Mo(s) formation from MoCl4(g) and 4 Al(CH3)3(g) with 4 Al(CH3)2Cl(g) and 2 C2H6(g) as by-products by ωB97M(2) with measured sublimation enthalpies (remark: the same calculation in ωB97M-V missed its lab check) → ΔH_rxn(298 K) -6.18 eV